Calculated properties

- ordered InI0.5Br0.5 [C2/m]: PBEsol mean Br–neighbor distance (3 nearest neighbors) 3.009 Å
- CdBaOS [P6_3mc]: r²SCAN CBM effective mass 0.27 m_0
- ordered In0.125Ga0.875Se0.75S0.25 [P3m1]: optB86b-vdW (remark: doubtful: it includes the strain energy of another functional's geometry) E_form -0.58 eV per atom
- AlPdNiIn [F-43m]: PBEsol (remark: without LO-TO splitting) highest optical phonon frequency at Γ 233 1/cm
- L12 Pt3Sn [Pm-3m], +0.5% biaxial strain in the (111) plane: r²SCAN cell length a 4.032 Å, ρ 17.84 g cm⁻³, mean nearest-neighbour distance 2.841 Å, shortest bond length from Pt to its first coordination sphere 2.841 Å, longest center-to-vertex distance in the Pt coordination polyhedron 2.860 Å, relative change in the (111) interplanar spacing -0.510 %; vs observed: unstrained Pt3Sn (Cu3Au type (L1_2), Pm-3m): a = 3.998 Å (from Sn-rich two-phase alloys, X-ray diffraction)
- WAg2S4 [I-42m], +3% strain applied along the [100] axis: LDA calculated min. direct gap 1.563 eV
- ZrV2Mg2 [I4/mmm]: PET-OMAD-S (machine-learned potential) (remark: not the ground state) atomic volume 17.7 A^3/atom
- Cu6AlGa [P-6m2]: PET-MAD-S 1.6 (machine-learned potential) (remark: without LO-TO splitting) highest optical phonon frequency at Γ 306 1/cm
- ScPdP [F-43m]: PBEsol incompressibility 131 GPa
- CdB2PbO6 [R-3]: evGW0@r2SCAN calculated min. direct gap 3.629 eV
- VWIrAu [Pmmm]: PBEsol (remark: without LO-TO splitting) highest optical phonon frequency at Γ 239 1/cm
- ZnO [P63mc], +0.5% biaxial strain in the (11-20) plane: r2SCAN0 calculated min. direct gap 3.448 eV, E_strain 0.392 meV atom⁻¹, half-trace of the in-plane stress tensor (compression negative) 1.082 GPa; vs observed: unstrained ZnO (wurtzite, P63mc): band gap 3.2 eV
- Al2Ti6C [P-62m]: r2SCAN+SOC atomic volume 15.0 A^3/atom
- InAl3P3As [Amm2]: PBEsol+D3 atomic volume 21.9 A^3/atom
- cubic ZnS, -1% strain applied along the [001] axis: PBEsol frequency of the lowest Γ-point optical mode (negative values denote imaginary frequencies) 280.5 1/cm, direction-averaged optical dielectric constant 6.063, static refractive index n(0) averaged over directions 2.462, Δn (ne − no) -0.011; vs observed: unstrained ZnS (wurtzite, P63mc): size of the birefringence 0.004 (single crystal, at 1400 nm); unstrained ZnS (zincblende, F-43m): electronic permittivity 5.07, refractive index 2.37 (average index)
- Cu4RhMo [F-43m]: PET-OMAD-S (machine-learned potential) atomic volume 12.2 A^3/atom
- Nb2Sc5O12 [C2/m], -1.5% biaxial strain parallel to (100), zero out-of-plane strain: HSE06 DOS within ~0.4 eV of EF 0.045 states/eV per atom, E_strain 6.570 meV atom⁻¹, half-trace of the in-plane stress tensor (compression negative) -6.391 GPa
- BaB2GeO6 [R-3], +0.75% uniaxial strain along [0001]: MACE-MPA-0 (machine-learned potential) E_strain 0.145 meV atom⁻¹, tension-positive uniaxial stress 0.515 GPa
- Cu2SrO2 [I4_1/amd], -1.6% strain applied along the [110] axis: r²SCAN (remark: without LO-TO splitting) highest optical phonon frequency at Γ 609 1/cm
- CsRbK2I4 [P2/m]: r²SCAN static k value 5.1
- AlInMg [Imma]: PET-OMAD-S (machine-learned potential) Voigt–Reuss–Hill shear modulus 9.69 GPa, E_VRH 27.24 GPa, Poisson's ratio (Voigt–Reuss–Hill average) 0.406, longitudinal sound velocity vl (polycrystalline) 3.830 km/s, isotropic aggregate VS 1.522 km/s, Debye temperature (elastic) 183.3 K
- BaAs2B2O7 [R32]: SevenNet-l3i5+D3(BJ) (machine-learned potential) frequency of the lowest Γ-point optical mode (negative values denote imaginary frequencies) 32.21 1/cm
- zinc-blende GaN, +3% strain applied along the [111] axis: DD-PBE0 calculated band-gap energy 2.72 eV; vs observed: unstrained GaN (cubic, F-43m): band gap 3.3 eV
- Mo3NbTa [I4mm]: r²SCAN room-temperature resistivity 5.9 uOhm cm